Calculated properties

According to LDA, orthorhombic CrAl₂B₂ (Imm2) (remark: doubtful: it includes the strain energy of another functional's geometry) has a ΔEf of 0.09 eV/atom.
At the LDA level, hexagonal TaGeC₂ (P6₃mc) shows a ΔEf of 0.39 eV/atom.
At the rev-vdW-DF2 level, HgI (Fm-3m) shows a ΔEf of -0.32 eV/atom. In experiments on Hg2I2 (I4/mmm), the formation enthalpy is -28.88 kcal/mol (298 K).
At the r2SCAN+SOC level, CdMgTe2 (P-4m2) (remark: doubtful: it includes the strain energy of another functional's geometry) shows a ΔEf of -0.80 eV/atom.
At the optB88-vdW level, tetragonal BaPbSn₂O₆ (P4/mmm) (remark: doubtful: it includes the strain energy of another functional's geometry) shows a ΔEf of -2.03 eV/atom.
According to PET-OMat-S (machine-learned potential), hexagonal Ca₂SbBr (P6̄m2) has a ΔEf of -1.33 eV/atom.
At the PBEsol level, α-NaAlO₂ (R3̄m) shows a ΔEf of -2.59 eV/atom. In experiments on NaAlO2 (Pna21), the formation enthalpy is -1135.1 kJ/mol, or -2.9411 eV/atom (298 K).
At the LDA level, tetragonal SrVO₂Se (P4/mmm) shows a ΔEf of -2.13 eV/atom.
According to PBE, orthorhombic Nb₃CoPd₂Ge₃ (Amm2) has a ΔEf of -0.43 eV/atom.
According to LDA, trigonal ordered W₀.₅Mo₀.₅N (P3m1) (P3m1 ordered phase, 6% dissimilar pairs) has a ΔEf of -0.94 eV/atom.
At the SevenNet-0 (machine-learned potential) level, rhombohedral GaAl₄P₄As (R3m) shows a ΔEf of -0.57 eV/atom.
At the PBE+U level, tetragonal Hg₂Co₂OF₆ (I4₁/amd) shows a ΔEf of -1.90 eV/atom.
According to MACE-MPA-0 (machine-learned potential), orthorhombic Au₂O₃ (Fdd2) has a ΔEf of -0.18 eV/atom. In the lab, it shows a formation enthalpy of -12.98 kJ/mol (298 K).
According to PBE, TaNbP2 (Imm2) has a ΔEf of -1.01 eV/atom.
According to r2SCAN, hexagonal TiGe₂ (P6/mmm) has a ΔEf of -0.03 eV/atom.
According to WC, LaYAl2O6 (R32) has a ΔEf of -3.38 eV/atom.